Computed values

HISS predicts that Hf$_{2}$Au$_{3}$Cu (P4mm, #99) has a theoretical band gap of 0.0 eV. HSE06 predicts that Ti$_{5}$Ru$_{4}$Cu (P4/m, #83) has a theoretical band gap of 0.0 eV. HSE06 predicts that Ti$_{2}$FePtSb$_{2}$ (110) (I$\bar{4}$2d, #122) (8.5 Å thick) has a theoretical band gap of 0.8 eV. HSE06+D3 predicts that a two-dimensional structure of GeSbSe (C2/m, #12) (2 monolayers) has a theoretical band gap of 0.9 eV. HSE06 gives CaMgS$_{2}$ (001) (Cmcm, #63) (13.7 Å thick) a theoretical band gap of 4.1 eV. r2SCAN+rVV10 predicts that TiPtNiZn (100) (I$\bar{4}$m2, #119) (3.8 Å thick) has a theoretical band gap of 0.0 eV. HSEsol predicts that gallium(II) oxide (P4$_{1}$2$_{1}$2, #92) has a theoretical band gap of 4.8 eV. LDA predicts that the (0001) surface of MgNiO3 (R-3) (4.5 Å film) has a theoretical band gap of 1.3 eV. v2-sregTM gives Mg$_{8}$PdAu$_{2}$ (Immm, #71) a theoretical band gap of 0.0 eV. N12 gives C14 Laves phase BaMg$_{2}$ (10$\bar{1}$0) (17.0 Å thick) a theoretical band gap of 0.0 eV. sX-LDA gives a (100) film of SrS3 (about 13 Å thick, with Se for the outermost S) a theoretical band gap of 1.9 eV. LDA predicts that LiSnAs (10$\bar{1}$1) (R$\bar{3}$m, #166) (7.2 Å thick) has a theoretical band gap of 0.3 eV. HSE06 predicts that the (100) surface of tetragonal TlS (I4/mcm) (3.8 Å film) has a theoretical band gap of 1.9 eV. In the lab, bulk TlS (I4/mcm) shows a band gap of 0.9 eV. rev-vdW-DF2 gives Th$_{3}$ZrN$_{4}$I$_{4}$ (I4mm, #107) a theoretical band gap of 2.2 eV. PBEsol predicts that the (11-20) surface of Au2SnSb (R3m) (10.3 Å film) has a theoretical band gap of 0.0 eV. PBEsol gives the (100) surface of Y2ScGe2 (P4/mbm) (14.5 Å film) a theoretical band gap of 0.0 eV.